Computed values

[r2SCAN+rVV10] perovskite CaTiO3, (001) film at -2% biaxial strain, space group Pm (remark: not checked against measurements): mean calcium–ligand distance = 2.433 Å, length of the shortest bond to any calcium atom = 2.278 Å, effective CN of Ca atoms = 7.5, maximum displacement of calcium atoms from their ideal sites = 0.30 Å, mean titanium–ligand distance = 1.933 Å, length of the shortest bond to any titanium atom = 1.887 Å
[r2SCAN+rVV10] Ca₃Ti₂O₇ member of the Ruddlesden-Popper homologous series, (001) film at 0% biaxial strain, space group Cmc21 (remark: not checked against measurements): mean calcium–ligand distance = 2.422 Å, length of the shortest bond to any calcium atom = 2.272 Å, effective CN of Ca atoms = 6.6, maximum displacement of calcium atoms from their ideal sites = 0.24 Å, mean titanium–ligand distance = 1.951 Å, length of the shortest bond to any titanium atom = 1.921 Å
[r2SCAN+rVV10] perovskite CaTiO3 with 2 Sc for Ti and 1 O vacancy in 8 formula units, lowest arrangement found, stress-free, space group P1 (remark: not checked against measurements): mean calcium–ligand distance = 2.451 Å, length of the shortest bond to any calcium atom = 2.267 Å, effective CN of Ca atoms = 7, maximum displacement of calcium atoms from their ideal sites = 0.36 Å, mean scandium–ligand distance = 2.085 Å, length of the shortest bond to any scandium atom = 2.020 Å
[r2SCAN+rVV10] Ruddlesden-Popper-type Sr₃Ti₂O₇ with calcium substituting for 4 of the strontium atoms in 2 formula units, lowest arrangement found, stress-free, space group Cmc21 (remark: not checked against measurements): mean calcium–ligand distance = 2.451 Å, length of the shortest bond to any calcium atom = 2.243 Å, effective CN of Ca atoms = 6.8, maximum displacement of calcium atoms from their ideal sites = 0.15 Å, mean strontium–ligand distance = 2.708 Å, length of the shortest bond to any strontium atom = 2.538 Å